Computed values

monoclinic zirconium(IV) oxide (space group P21/c, No. 14), substitutional Co impurity at the Zr site, charge -1, spin 2, about C1 symmetry, nucleus: O with 1 Co at 2.11 Å and 3 Zr at 2.15 to 2.27 Å, 2.11 Å from the atom with the most spin / HSE06 hybrid DFT / net p spin on the atom (in its PAW sphere) 0.085 electrons
C-doped AlAs (F-43m, 6.8×10²⁰ cm⁻³, 3.12% of As sites substituted), periodic array of neutral dopants, at the undoped r2SCAN lattice, no spin-orbit coupling / TASK on r2SCAN geometries (remark: not checked against measurements) / Fermi level below the valence band edge (undoped host with as many holes in jellium) 0.144 eV
aluminium nitride, substitutional Se impurity at the N site, charge 0, spin 1/2, about Cs symmetry, nucleus: N with 4 Al at 1.86 to 1.90 Å, 1.88 Å from the atom with the most spin, mean of 2 alike / HSE06 hybrid DFT / net p spin on the atom (in its PAW sphere) 0.027 electrons
amorphous indium zinc oxide with an atomic In:Zn ratio of 5:1, O atom (bonded to 4 In; 3.11 Å from the defect) at an O vacancy holding one H (charge -1; as H on metal; the missing O was bonded to 3 In; nearest metals In at 1.8 Å, In at 2.1 Å, In at 2.4 Å, In at 3.4 Å and In at 3.6 Å) / HSE06 on r2SCAN geometries (remark: such values missed their lab check; a learned potential made the glass; it may ionize in a larger cell; metals trap two of the electrons, and in HSE06 such forms are almost never as stable as charge +1) / quadrupole coupling C_Q of ¹⁷O -1.92 MHz
SiO2 on the polar faces of GaN, N atom (bonded to 1 Si at 1.85 Å and 3 Ga at 1.94 to 2.00 Å; bonded to the added Si; 1.4 Å into the GaN from the interface at the Ga face (0001) of GaN) at a Ga dangling bond (backed by three N) with Si in place of the Ga (charge 0; 0.6 Å into the GaN from the interface at the Ga face (0001) of GaN) in a stack / HSE06 ΔSCF (remark: atoms' shifts narrowly missed their lab check; one small model of the interface) / core-level N 1s binding-energy shift (relative to the same atom without the defect) 0.10 eV
hydroxylated (101) face of α-cristobalite (SiO2) bearing 4.9 Q³ silanols per nm², etch step (*O)3SiF + H2O(g) → (*O)2SiF(OH) + *OH (H2O breaking the Si-O back bond; biaxially strained by -4%), 1.50 nm² cell / HSE06-D3(BJ)//r2SCAN+rVV10 with a CCSD(T) cluster correction (remark: r2SCAN+rVV10 missed its lab check on barriers) / activation barrier (from the adsorbed state) 2.07 eV / transition-state energy (relative to the separated reactants) 1.42 eV / reverse barrier 1.61 eV
P42/mnm SnO2 with [Mn_Sn] = 1.1×10²¹ cm⁻³ (4.17% of Sn sites), periodic array of neutral dopants, at the undoped r2SCAN lattice, no spin-orbit coupling / HSE06 on r2SCAN geometries (remark: not checked against measurements) / mean energy of the majority-spin Mn d level in the conduction band (above the valence band edge) 3.26 eV / bottom of the majority-spin Mn d level in the conduction band (above the valence band edge) 3.15 eV / top of the majority-spin Mn d level in the conduction band (above the valence band edge) 3.31 eV / filling of the majority-spin Mn d level in the conduction band 0.0 % / share on Mn of the majority-spin Mn d level in the conduction band 55 %
one CH4 molecule on free-standing graphene with a six-atom hole (one ring) / RPBE-D3(0) on r2SCAN+rVV10 geometries (remark: r2SCAN+rVV10 missed its lab check on the few such cases measured; the molecule can also react with the sheet) / adsorption energy (in its physisorption well, negative if bound) -0.131 eV